Computed values

formula; case; functional; remark; result
Mo(NH)I3(ads) on β-Mo2N(001) (Mo/N-term.); -; rev-vdW-DF2; "the program warned about an electronic state; some starts fell apart, so it may be short-lived"; "shortest bond from adsorbate Mo to surface Mo 2.85 Å; d(I_ads–Mo_surf), shortest 2.80 Å; d(N_ads–Mo_surf), shortest 2.00 Å; maximum Mo–I bond distance in the adsorbate 2.92 Å; length of the Mo–N bond in the adsorbed state 1.87 Å; length of the N–H bond in the adsorbed state 1.03 Å"
Mo((CH3)3CN)2(N(CH3)2)2 adsorbed on Mo(110) precovered with 3.4 C2H5 per nm²; 1.75 nm² cell; rev-vdW-DF2; the layer rearranges into a higher form than its reference, and a lower one may exist; "shortest bond from adsorbate Mo to surface Mo 2.66 Å; d(N_ads–Mo_surf), shortest 1.99 Å; d(C_ads–Mo_surf), shortest 2.64 Å; maximum C-C bond length within the adsorbate 1.56 Å; maximum Mo–N bond distance in the adsorbate 2.16 Å; maximum C–N bond distance in the adsorbate 1.50 Å"